{"formula": "gas-phase ion-pair dissociation e⁻ + WOBr3 → WOBr2⁺ + Br⁻ + e⁻", "xc": "ωB97M-V//ωB97X-D3(BJ)", "remark": "not checked against measurements", "reaction threshold energy from thermochemistry at 0 K [eV]": 8.44}
{"formula": "gas-phase ion-pair formation e⁻ + InCl2(NHtBu) → InCl2⁻ + NHtBu⁺ (rearranged) + e⁻", "xc": "ωB97M-V//ωB97X-D3(BJ)", "remark": "not checked against measurements", "reaction threshold energy from thermochemistry at 0 K [eV]": 4.36}
{"formula": "the gas-phase dissociative ionization e⁻ + Cu(nacnac)(NH3) → Cu(NH3)⁺ + nacnac + 2 e⁻", "case": "nacnac: N,N'-dimethyl-2,4-pentanediiminato", "xc": "PBE0-D3(BJ)//ωB97X-D3(BJ)", "remark": "not checked against measurements", "reaction threshold energy from thermochemistry at 0 K [eV]": 9.48}
{"formula": "electron-impact ion-pair formation of Ru⁺ and I⁻ from gas-phase RuI", "xc": "CCSD(T)//ωB97X-D3(BJ)", "remark": "not checked against measurements; includes a large, rough spin-orbit shift; an atom's spin-orbit lowering may be too small", "reaction threshold energy from thermochemistry at 0 K [eV]": 6.83}
{"formula": "F⁺ fragment ion production via e⁻ + NbO2F → NbO2 + F⁺ + 2e⁻ in the gas phase", "xc": "PBE0-D3(BJ)//ωB97X-D3(BJ)", "remark": "not checked against measurements", "reaction threshold energy from thermochemistry at 0 K [eV]": 23.37}
{"formula": "gas-phase EI fragmentation pathway C2F5Cl + e⁻ → [CF2Cl]⁺ + CF3 + 2e⁻", "case": "parent molecule: chloropentafluoroethane", "xc": "r²SCAN-D4//ωB97X-D3(BJ)", "reaction threshold energy from thermochemistry at 0 K [eV]": 12.15}
{"formula": "dissociative electron ionisation of an isolated PbCl3 molecule into PbCl2⁺, atomic chlorine and 2 outgoing electrons", "xc": "CCSD(T)//ωB97X-D3(BJ)", "remark": "not checked against measurements", "reaction threshold energy from thermochemistry at 0 K [eV]": 11.01}
{"formula": "gas-phase dissociative electron attachment e⁻ + SiI(NMe2)2 → SiI(NMe2) + NMe2⁻", "xc": "PBE0-D3(BJ)//ωB97X-D3(BJ)", "remark": "not checked against measurements", "reaction threshold energy from thermochemistry at 0 K [eV]": 1.66}
{"formula": "F⁺ fragment ion production via e⁻ + MoOF → MoO + F⁺ + 2e⁻ in the gas phase", "xc": "B2GP-PLYP-D3(BJ)//ωB97X-D3(BJ)", "remark": "not checked against measurements", "reaction threshold energy from thermochemistry at 0 K [eV]": 23.42}
{"formula": "gas-phase dissociative ionization e⁻ + GaMe(O2CH) → Ga(O2CH) + CH3⁺ + 2 e⁻", "xc": "ωB97M-V//ωB97X-D3(BJ)", "remark": "not checked against measurements", "reaction threshold energy from thermochemistry at 0 K [eV]": 10.73}
{"formula": "the gas-phase dissociative electron attachment e⁻ + GaMe(OMe) → Ga(OMe) + CH3⁻", "xc": "r²SCAN-D4//ωB97X-D3(BJ)", "remark": "not checked against measurements", "reaction threshold energy from thermochemistry at 0 K [eV]": 1.03}
{"formula": "dissociative ionization of gaseous PdCl by electron impact to give Pd + Cl⁺ + 2 e⁻", "xc": "r²SCAN-D4//ωB97X-D3(BJ)", "remark": "not checked against measurements", "reaction threshold energy from thermochemistry at 0 K [eV]": 16.26}
{"formula": "gas-phase ion-pair dissociation e⁻ + RhOF → RhF⁺ + O⁻ + e⁻", "xc": "PBE0-D3(BJ)//ωB97X-D3(BJ)", "remark": "not checked against measurements", "reaction threshold energy from thermochemistry at 0 K [eV]": 11.81}
{"formula": "the gas-phase dissociative ionization e⁻ + SbO2Br → SbOBr + O⁺ + 2 e⁻", "xc": "CCSD(T)//ωB97X-D3(BJ)", "remark": "not checked against measurements", "reaction threshold energy from thermochemistry at 0 K [eV]": 15.84}
{"formula": "gas-phase ion-pair dissociation e⁻ + PHCl → PCl⁺ + H⁻ + e⁻", "xc": "r²SCAN-D4//ωB97X-D3(BJ)", "remark": "not checked against measurements", "reaction threshold energy from thermochemistry at 0 K [eV]": 11.62}
{"formula": "the gas-phase ion-pair formation e⁻ + ZnH(OMe) → ZnH⁻ + OCH3⁺ (rearranged) + e⁻", "xc": "CCSD(T)//ωB97X-D3(BJ)", "remark": "not checked against measurements", "reaction threshold energy from thermochemistry at 0 K [eV]": 10.17}
{"formula": "gas-phase EI fragmentation pathway BCl2(NSi2H6) + e⁻ → [BCl2]⁺ + NSi2H6 + 2e⁻", "xc": "CCSD(T)//ωB97X-D3(BJ)", "remark": "not checked against measurements", "reaction threshold energy from thermochemistry at 0 K [eV]": 13.22}
{"formula": "electron-impact ion-pair formation from gas-phase Sb(NH2)3 yielding Sb(NH2)2⁺ and NH2⁻", "xc": "r²SCAN-D4//ωB97X-D3(BJ)", "remark": "not checked against measurements", "reaction threshold energy from thermochemistry at 0 K [eV]": 8.65}
{"formula": "dissociative electron attachment to gas-phase NiOI yielding NiI⁻ + O", "xc": "CCSD(T)//ωB97X-D3(BJ)", "remark": "not checked against measurements; a ground state's spin is unsure", "reaction threshold energy from thermochemistry at 0 K [eV]": 1.91}
{"formula": "gas-phase dissociative electron attachment e⁻ + SnHEt2 → SnEt2⁻ + H", "xc": "PBE0-D3(BJ)//ωB97X-D3(BJ)", "remark": "not checked against measurements", "reaction threshold energy from thermochemistry at 0 K [eV]": 1.12}
{"formula": "gas-phase dissociative ionization e⁻ + PH2(OiPr) → PH(OiPr)⁺ + H + 2 e⁻", "xc": "ωB97M-V//ωB97X-D3(BJ)", "remark": "not checked against measurements", "reaction threshold energy from thermochemistry at 0 K [eV]": 10.74}
{"formula": "gas-phase ion-pair formation e⁻ + IrMe(CO)2 → IrMe(CO)⁻ + CO⁺ + e⁻", "xc": "r²SCAN-D4//ωB97X-D3(BJ)", "remark": "not checked against measurements", "reaction threshold energy from thermochemistry at 0 K [eV]": 14.05}
{"formula": "gas-phase dissociative ionization e⁻ + CoCp(CO)(NH3) → Co(CO)(NH3)⁺ + Cp + 2 e⁻", "xc": "ωB97M-V//ωB97X-D3(BJ)", "remark": "not checked against measurements; a ground state's spin is unsure", "reaction threshold energy from thermochemistry at 0 K [eV]": 8.58}
{"formula": "dissociative electron attachment to gas-phase ZnCl(NiPr2) yielding Zn(NiPr2)⁻ + Cl", "xc": "ωB97M-V//ωB97X-D3(BJ)", "remark": "not checked against measurements", "reaction threshold energy from thermochemistry at 0 K [eV]": 3.38}